At the MACE-MPA-0 (machine-learned potential) level, La6PSb5 in C2/m shows a bulk modulus of 51 GPa.
At the vdW-DF level, In substituting for Ge in MgGeAs2 in I-42d (1 in 8) shows a calculated max. energy gap near E_F of 0.800 eV and a calculated gap between the highest occupied and lowest unoccupied levels of 0.000 eV.
According to r²SCAN, Ca4Ir4Ru3Au in P2/m has a cell volume per atom of 18 Å³/atom.
At the PBEsol level, Ba2SrIn3Sn3H3 in R3 shows a m_h* (harmonic average over directions) of 0.083 m_0 and a mixing energy relative to BaInSnH and SrInSnH in the P3m1 structure of 0.178 meV/atom.
At the HSE06 level, Mn7PdN2 in P4/mmm shows a highest spin moment of any atom of 4.235 Bohr magnetons.
According to optPBE-vdW, Pd2ZnIn2 in P4/mbm has a calculated electronic band gap of 0.0 eV.
According to r2SCAN-L, neutral Ra on the Ca site in Ra2CaPtO6 in Fm-3m (40-atom supercell, referenced to the pure elements) (remark: doubtful: it includes the strain energy of another functional's geometry) has an energy of formation of 4.3 eV.
At the r²SCAN level, a neutral vacant Ge site in GeAl2O4 in Ama2 (42-atom supercell, referenced to the pure elements) shows an energy of formation of 4.6 eV.